{"formula": "amorphous SiO2 with 4.1 OH per 100 Å² of surface", "case": "reaction O-H* + SiMe2(tBu)(NMe2) → O-SiMe2(tBu)* + HNMe2 (SiMe2(tBu)(NMe2) = (tert-butyl)(dimethylamino)dimethylsilane), lateral cell area 1.45 nm², under 10 Pa of gas", "xc": "transition-state theory on optB88-vdW//r²SCAN+rVV10", "remark": "r2SCAN+rVV10 missed its lab check on sticking probabilities; a lower path may exist; one patch of a glass that a learned potential made; the slab has a lower form", "Arrhenius E_a of the reaction from the adsorbed state at 250 °C [eV]": 0.79, "base-10 logarithm of the unimolecular rate constant from the adsorbed state in s⁻¹ at 250 °C": 4.4, "log10(k_−1/s⁻¹) for the reverse step at 250 °C": -1.3, "log10 of the reaction probability at 250 °C": -3.5}
{"formula": "amorphous phase of In-Ga-Zn-O with 4:1:1 cation stoichiometry", "case": "Zn atom (neighbours O at 1.88, 1.90 and 2.05 Å; nearest metal In at 2.90 Å; 1.92 Å from the defect) at an O vacancy holding one H (charge 0; as H on metal; the missing O was bonded to 2 In, 1 Ga and 1 Zn; nearest metals Zn at 1.9 Å, In at 1.9 Å, Zn at 2.7 Å, In at 2.7 Å and In at 3.5 Å)", "xc": "LAK on r²SCAN geometries", "remark": "not checked against measurements; a learned potential made the glass; it may ionize in a larger cell; the isotropic part lacks core polarization; this form is never the stable one in HSE06", "A_iso(⁶⁷Zn) [MHz]": 216, "⁶⁷Zn hyperfine coupling A_xx (smallest-magnitude principal value) [MHz]": 203, "principal ⁶⁷Zn HFCC (middle in magnitude) [MHz]": 208, "largest-magnitude principal value of the ⁶⁷Zn hyperfine tensor [MHz]": 236}